Computed values

PbHgPaBr6 (space group No. 163)
functional: r²SCAN+rVV10
electrons per atom (filled shells, Pb 6s): 2.0
band centre from the valence band top (filled shells, Pb 6s): -8.11 eV
electrons per atom (filled shells, Pb 6p): 1.3
electrons per atom (filled shells, Hg 5d): 10
band centre from the valence band top (filled shells, Hg 5d): -4.85 eV
electrons per atom (filled shells, Pa 6d): 2.2